First-principles data

amorphous InGaZnO4 of low density (5.53 g/cm³), O atom (bonded to 1 In, 1 Ga and 1 Zn at 1.83 to 2.11 Å) (the lower in coupling of 2 such), defect-free, quenched sample 4 / r2SCAN (remark: such values missed their lab check; a learned potential made the glass) / quadrupole coupling C_Q of ¹⁷O: 4.35 MHz / field-gradient asymmetry η: 0.72